LaZnPO (space group R-3m), -3% uniaxial strain parallel to [11-20] by DFT (LDA) → calculated smallest direct gap 1.005 eV [experimental value: unstrained LaZnPO (P4/nmm): band gap = 1.5 eV (approximate)]
ordered Mg0.5Zn0.5S (space group P3m1), +2% uniaxial strain parallel to [1-100] by TASK → calculated smallest direct gap 4.054 eV
1T-SnSe2 (space group P-3m1) by optB88-vdW → calculated smallest direct gap 0.452 eV [experimental value: smallest direct gap = 1.97 eV (CdI2 type, single crystal, 77 K, allowed direct transitions, optical absorption edge)]
zinc-blende ZnS (space group F-43m), +2% biaxial strain in the (110) plane by GLLB-SC → calculated smallest direct gap 3.323 eV [experimental value: unstrained ZnS (sphalerite, F-43m): band gap = 3.7 eV (0 K)]
Mg3BAsO3 (space group P63/mmc) by HSEsol → calculated smallest direct gap 1.447 eV
MgS2 (space group Pa-3) by DFT-HSE06 → calculated smallest direct gap 3.842 eV
LaAlTa2O8 (space group Cmmm) by GW (G0W0@PBE) → calculated smallest direct gap 4.258 eV
YSc3O8 (space group Cm) by DFT (LDA) → calculated smallest direct gap 3.486 eV